Computed values

Q: What does HSE06 give for Cd7 In3 K1 Rb2 Sb13 Tl1 (No. 8)?
A: The calculated electronic band gap is 0.9 eV.

Q: What does r2SCAN+U give for Ba12 Ni11 O33 (No. 155)?
A: The atomic volume is 14 Å³ per atom.

Task: estimate the r2SCAN+U result for the (10-1) surface of CoCrB2O6 (C2/c).
Answer: surface energy per unit area 0.8 J/m^2

Task: estimate the r²SCAN result for the (102) surface of LiGaGe2N4 (I-42m).
Answer: surface energy per unit area 2.0 J/m^2

Task: estimate the PBE0 result for ordered Hf0.5Ti0.5O2 (No. 109).
Answer: net magnetization 0.0 μ_B/atom

Task: estimate the r2SCAN+U result for Mg1 O4 Ti1 V1 (No. 91).
Answer: calculated Kane parameter E_p for the transition across the lowest direct bandgap 0.00 eV, calculated absorption onset offset E_onset − E_g 0.04 eV, Δn(589 nm) 0.063 and n(589 nm) 0.83

Q: What does r²SCAN give for CuBe2Al4 (Cmcm)?
A: The ΔE_f is 0.1 eV atom⁻¹.

Q: What does r²SCAN give for the (0001) surface plane of Co4 O9 Rh2 (No. 165) (no spin)?
A: The surface energy per unit area is 1.6 J/m^2.

Q: What does PBEsol give for Ta3Ru2 (R-3m)?
A: The net magnetization is 0.0 μ_B/atom.

Task: estimate the HSE06 result for ordered WSe1.5S0.5 (No. 187).
Answer: calculated minimum direct band gap 1.04 eV

Task: estimate the r2SCAN+rVV10 result for Ge1 Se1 Sn1 Te1 (No. 31).
Answer: atomic volume 27 Å³ per atom

Task: estimate the r2SCAN+rVV10 result for the (100) surface plane of Al1 As2 Ga3 Sb2 (No. 115).
Answer: surface energy per unit area 0.8 J/m^2